Simulation summary

| compound | symmetry | case | method | result | lab value |
|---|---|---|---|---|---|
| Ti3VC4 | Cmmm | - | DFT-r2SCAN | electron-phonon resistivity at 300 K 24.9 μΩ cm | - |
| Ti3Mn | Immm, orthorhombic | - | r²SCAN+rVV10, with independent particles | Im(ñ) of the film at 365 nm 3.43; film refractive index at 365 nm 2.93 | - |
| AgGaSnS4 | I-4, tetragonal | - | r²SCANh, of the electrons alone, at long wavelengths | optical birefringence 0.014; refractive index 2.361 | - |
| PtGe2 | Fm-3m | spin-orbit: if heavy | the bands' velocities (r²SCAN, with PBEsol's spin-orbit correction) | Drude plasma frequency calculated with r2SCAN 5.59 eV | - |
| BaRh2Ga2 | I4/mmm, tetragonal | - | DFT-r2SCAN | CIELAB a* − b* 5.5 | - |
| ZnIn2GeN4 | I-42m | - | DFT-r2SCAN | κ_L along the highest-κ direction at 300 K (r2SCAN, BTE) 38.95 W m⁻¹ K⁻¹ | - |
| Si3As4 | P-43m, cubic | - | Boltzmann equation in the hybrid HSE06 | wave-like tunneling fraction of κ_L at 300 K from the Boltzmann transport equation with HSE06 1.00 %; κ_ph anisotropy ratio (max/min, 300 K, HSE06-BTE) 1.00; HSE06-BTE phonon thermal conductivity at 300 K, minimised over all directions 19.18 W m⁻¹ K⁻¹; average phonon linewidth-to-frequency ratio at 300 K from the Boltzmann transport equation with HSE06 0.40 %; κ_l,avg (HSE06, T = 300 K) 19.18 W m⁻¹ K⁻¹ | - |
| PdSbSe | P213, cubic | - | DFT (LDA) | incompressibility 109 GPa | - |
| Sr3CdO4(0001) slab | R-3c, rhombohedral | - | DFT-r2SCAN | ionization potential (IP) 3.31 eV | - |
| Pd4InGe | Pmc21, orthorhombic | - | DFT-r2SCAN | spin polarization of the current (negative for minority spin) 0.00 %; ω_p,min over all directions 2.68 eV; max. eigenvalue of the ω_p tensor 4.36 eV; bulk resistivity times mean free path, ρ_0λ 24.1 10⁻¹⁶ Ω m²; resistivity times electron mean free path along the axis where the product is smallest 17.0 10⁻¹⁶ Ω m²; resistivity–mean free path product along the least favorable axis 36.0 10⁻¹⁶ Ω m² | - |
| Rb2MgGeTe4 | I-42m | - | r²SCAN+rVV10 | r2SCAN phonon thermal conductivity in the a direction at 300 K from Boltzmann transport theory 0.82 W m⁻¹ K⁻¹; b-axis κ_l at T = 300 K obtained by solving the BTE with the r²SCAN functional 0.82 W m⁻¹ K⁻¹; lattice thermal conductivity κ_L in the c direction at 300 K from the phonon BTE with the r2SCAN functional 1.70 W m⁻¹ K⁻¹; phonon mean free path at 50% cumulative lattice thermal conductivity at 300 K (BTE, r2SCAN) 12.2 nm; directionally averaged lattice thermal conductivity κ_l at 300 K for a monoisotopic composition (Peierls–Boltzmann equation, r2SCAN) 1.13 W m⁻¹ K⁻¹; relative weight of four-phonon processes in the scattering of heat-conducting phonons at 300 K (r2SCAN Boltzmann transport) 10.7 % | - |
| Mn2Ge3O8 | C2/m, monoclinic | temperature: 300 | DFT-HSE06 | 4-phonon scattering normalised by total scattering for heat-transporting modes at 300 K (phonon Boltzmann equation, HSE06 hybrid DFT) 5.0 %; MFP below which phonons contribute 50% of κ_lat at 300 K (HSE06, BTE) 47.5 nm | - |
| Ti3Al2(11-20) slab | R-3m, rhombohedral | - | DFT-r2SCAN | WF 4.13 eV | - |
| Hf7SiO16 | P1, triclinic | - | an optimally tuned hybrid (PBE-based) | tuned fraction of short-range exact exchange 29.6 %; position variance ⟨r²⟩ − ⟨r⟩² of the tuning Wannier function 0.98 Å² | - |
| Ba4LaO5 | I4, tetragonal | - | r²SCAN+rVV10 | mass density 6.38 g/cc; decomposition energy ΔE_d (compound minus competing phases) 18 meV per atom; crystal binding energy relative to isolated atoms 5.63 eV per atom; total density of states (TDOS) at E_F 0.21 per eV per atom | - |
| Cu4Al | P213 | - | DFT-r2SCAN | spectral width of the hyperbolic region 0.00 eV; chroma 4; L* colour parameter 84.5; redness (a*) 3; CIELAB yellow-blue coordinate b* 2; minimum plasma frequency over polarization directions 3.96 eV | - |
| Zr2GeTe | P63/mmc, hexagonal | - | r²SCAN+rVV10 | enthalpy of formation -1.04 eV per atom | - |
| GaSi3C3N | Pm, monoclinic | - | DFT-HSE06 | calculated E_gap 3.60 eV | - |
| Mn3SiN | I4/mcm, tetragonal | - | DFT-r2SCAN | enthalpy of formation -0.41 eV per atom | - |
| pyrochlore Y2Ti2O7 | Fd-3m | - | r²SCAN+rVV10 | mass density 5.01 g/cc; decomposition energy ΔE_d (compound minus competing phases) 9 meV per atom; crystal binding energy relative to isolated atoms 7.21 eV per atom | density 5.03 g/cm³ (pyrochlore, directly measured density) |
| CaLa2C(10-10) slab | P-3m1, trigonal | - | DFT-r2SCAN | specific surface energy 0.69 J/m^2 | - |
| bismuth oxysulphide | Pnnm, orthorhombic | - | DFT-r2SCAN | average volume per atom 18.1 Å³/atom | - |
| NdAg3Te3(10-11) slab | R-3, rhombohedral | - | DFT-r2SCAN | specific surface energy 0.31 J/m^2 | - |
| BaPdGa6 | P4/mmm, tetragonal | - | anisotropic Eliashberg theory in r²SCAN | anisotropic Eliashberg Tc with the r2SCAN functional (incl. SOC correction, if any) 0.8 K | - |